Calculations on Mo₃IrCuAl₃ (P3m1) with PBEsol yield a bulk modulus of 172 GPa. Calculations on Ba2SrMgZn2Se6 (C2/m) with PBEsol yield a bulk modulus of 32 GPa.